Calculated properties

| Crystal | Symmetry | Theory | Remark | Result |
|---|---|---|---|---|
| MoO6Sr4 | C2/c | r2SCAN+U | - | 46 component of the elastic stiffness tensor in Voigt notation 10.5 GPa |
| Cu4F7Tl | Immm | r2SCAN+U | - | EFG tensor eigenvalue V_zz for Tl 5.29 ×10²¹ V/m²; Tl-site field-gradient asymmetry parameter 0.17 |
| F6Na2PuTl | R3 | r²SCAN | - | m_e* (DOS) 23 m_e; effective density of states for electrons at T = 300 K 2.7e+21 per cm³; energy distance to the next-lowest conduction band with the same spin orientation 0.07 eV; separation between the spin-up and spin-down conduction band minima 0.87 eV; m_h* (DOS) 35 m_e; effective density of states in the valence band at 300 K 5.3e+21 per cm³ |
| Ba2CaIn3Pt4 | P-4m2 | r²SCAN | - | number of 5p electrons per indium atom in filled states 2.3; centroid of the occupied In 5p PDOS (E_F = 0) -2.81 eV |
| CsNpScSe5 | Cmcm | r2SCAN+rVV10 | - | convex hull distance ΔE_hull 0.0 meV/atom; energy of cohesion 4.53 eV atom⁻¹; D_calc 5.88 g cm⁻³; formation energy with SOC -1.593 eV atom⁻¹ |
| Ca2Cs3F9Na | P-3m1 | r²SCAN | - | average QTAIM charge of Cs 0.92 e; average QTAIM charge of Na 0.90 e; average QTAIM charge of Ca 1.66 e; average QTAIM charge of F -0.77 e |
| LaRu2B2 | Fddd | r²SCAN | - | orbital-resolved DOS at E_F for La 5d (eV⁻¹ per La atom) 0.25; orbital-resolved DOS at E_F for La 4f (eV⁻¹ per La atom) 0.065; orbital-resolved DOS at E_F for Ru 4d (eV⁻¹ per Ru atom) 0.50; orbital-resolved DOS at E_F for B 2p (eV⁻¹ per B atom) 0.18 |
| AlB2Mn2 | P4/mbm | r²SCAN | - | ε_1 at 633 nm 10; imaginary dielectric function ε_2(633 nm) 23 |
| KRbTe5 | Cm | r2SCAN+rVV10 | - | atomic volume 37.7 Å^3/atom |
| Cu9H2O20P4 | P-1 | r²SCAN | - | bulk modulus B_0 106 GPa |
| AgCaFeLaO6 | Pc | r2SCAN+U | - | 46 component of the elastic stiffness tensor in Voigt notation -2.1 GPa |
| AlCsHSb | R3m | r2SCAN+rVV10 | - | modulus of rigidity 18.2 GPa; Young modulus 45.3 GPa; Poisson ratio 0.24; D_calc 4.06 g cm⁻³; inverse volume compressibility 28.9 GPa; universal anisotropy factor A_U 0.22 |
| AgSc6Zn5 | Cmmm | r²SCAN | - | 44 component of the elastic stiffness tensor in Voigt notation 69.1 GPa; 55 component of the elastic stiffness tensor in Voigt notation 69.6 GPa; 66 component of the elastic stiffness tensor in Voigt notation 25.7 GPa |
| SrMnPdAs2 | I-4m2 | r²SCAN | - | product of resistivity and electron mean free path along the least favourable axis 71.3 ×10⁻¹⁶ Ω m² |
| GaInK2O4 | I-4 | r²SCAN | - | theoretical E_g (direct) 2.84 eV |
| InRuTh | C2/m | r²SCAN | - | product of resistivity and electron mean free path along the least favourable axis 35.2 ×10⁻¹⁶ Ω m² |
| Ca2IO6Rb | Pnnm | r²SCAN | - | formation energy per atom -1.92 eV atom⁻¹ |
| La4RhRu | P21/c | r²SCAN | - | number of 4d electrons per rhodium atom in filled states 8.3; centroid of the occupied Rh 4d PDOS (E_F = 0) -2.83 eV |
| Co2IrTi3 | P4/mmm | r²SCAN | - | ω_p 3.34 eV; Fermi-surface rms average of v_F 3.04 ×10⁵ m/s; resistivity–mean free path product (ρλ) 14.5 ×10⁻¹⁶ Ω m²; minimum plasma energy ħω_p 2.22 eV; ω_p,max 3.78 eV; resistivity–mean free path product along the best axis 11.4 ×10⁻¹⁶ Ω m² |
| Cl4CuGaP2 | Ccce | r2SCAN+rVV10 shifted to the HSE06 gap | - | static index of refraction (electronic only) 2.00; ε_∞ 4.01; n at 589 nm 2.07; static electronic birefringence 0.105; refractive-index anisotropy at 589 nm 0.127; Abbe number V_d 21 |
| CuMg30O32Sr | P4/mmm | r2SCAN+U | - | number of 3d electrons per copper atom in filled states 9.2; Cu 3d-band center vs. VBM (occupied states) -3.28 eV; number of 2p electrons per oxygen atom in filled states 5.5; O 2p-band center vs. VBM (occupied states) -2.48 eV |
| AsRu5V2 | Pbam | r²SCAN | metallic, and in good metals electrons carry most of the heat | ratio of bulk modulus to shear modulus 2.27; longitudinal sound velocity 6.43 km/s; sound velocity v_T (shear mode) 3.39 km/s; average elastic wave velocity v_m 3.79 km/s; Θ_D 474 K; minimum lattice contribution to the thermal conductivity 1.3 W m⁻¹ K⁻¹ |
| Ba7I2Br12 | P-6 | r2SCAN+rVV10 | - | formation energy per atom -2.48 eV atom⁻¹ |
| Ni8RhY3 | R-3m | r²SCAN | - | site-projected magnetic moment of Rh 0.08 Bohr magnetons |